1. NaYIrH6 (F-43m): DFT-r2SCAN mass that the first step gives off as H2 0.33 %
2. CaY3H6 (R-3m): DFT-r2SCAN mass that the first step gives off as H2 1.93 %
3. MgBe2H6 (C2/c): DFT-r2SCAN mass that the first step gives off as H2 8.33 %
4. alpha-LiAlH4: DFT-r2SCAN mass that the first step gives off as H2 5.31 %